{"formula": "single He atom inserted into amorphous TaN", "case": "averaged over cells", "xc": "DFT-r2SCAN", "remark": "not checked against measurements; a learned potential made the glass", "zero-point correction to the solution energy at the most stable site (from He gas) [eV]": 0.07}